Calculated properties

formula & symmetry & system & functional & result \\
\hline
Zr$_{3}$Pd$_{4}$Si$_{4}$ (zirconium palladium silicide) & Immm & - & r2SCAN meta-GGA & formation energy -0.9 eV atom⁻¹ \\
W$_{3}$Si$_{2}$ (tungsten silicide) & P4/mbm & +2% biaxial strain in the (001) plane & r2SCAN meta-GGA & density of states within about 0.2 eV of the Fermi energy 0.484 states/eV per atom; E$_{strained}$ − E$_{unstrained}$ 12.13 meV atom⁻¹; direction-averaged in-plane stress σ$_{ip}$ (positive for tension) 6.366 GPa \\